{"formula": "GaAlS₃", "sg": "No. 36", "xc": "DFT (LDA)", "computed energy gap [eV]": 2.30}
{"formula": "Rb₂CaCdF₆", "sg": "No. 225", "xc": "r2SCAN+D3(BJ)", "volume per atom [Å^3/atom]": 17.2}
{"formula": "HgP2", "sg": "Pna21", "case": "-0.75% uniaxial strain along [001]", "xc": "DFT (r2SCAN)", "remark": "without LO-TO splitting", "highest Γ-point phonon frequency [cm-1]": 464}
{"formula": "Cs₃Bi₃Te₂SSe₃", "sg": "No. 8", "xc": "DFT-PBEsol", "bulk modulus K [GPa]": 31}
{"formula": "RbK₂ReO₄", "sg": "No. 82", "case": "(001) in-plane biaxial strain of +1.6%, no out-of-plane cell relaxation", "xc": "DFT-PBEsol", "min. optical phonon freq. at Γ (imag. as negative) [cm-1]": 72.69}
{"formula": "Sc3Rh2", "sg": "P-3m1", "xc": "PET-OMat-S (machine-learned potential)", "min. optical phonon freq. at Γ (imag. as negative) [cm-1]": 125.1}
{"formula": "Hg₄MgZnSeTe₅", "sg": "No. 8", "xc": "DFT (r2SCAN)", "highest phonon frequency at q = 0 for the cell used in the calculation [cm-1]": 253.5, "mixing energy relative to Hg₄Zn₂SeTe₅ and Hg₄Mg₂SeTe₅ in the Cm structure [meV/atom]": -10.39}
{"formula": "TaRuPt₄", "sg": "No. 216", "xc": "HISS", "density of states within about 0.2 eV of the Fermi energy [states/eV per atom]": 0.391, "spin polarisation in the vicinity of the Fermi level [%]": -33.61, "highest spin magnetic moment among all atomic sites [μ_B]": 2.263}